Calculated properties

With HISS, we obtain for an In vacancy near the HfO2/InAs(001) interface with In termination (6.7 Å into the InAs from interface 2, the lower cation-terminated (001) face of InAs against HfO2, at a site bonded to 4 As) (remark: one site in one model; shallow levels aren't counted; the defect moves or rebonds away from this site) a stable charge with the Fermi level at the VBM of InAs of 3 e and a stable charge with the Fermi level at the CBM of InAs of 1 e.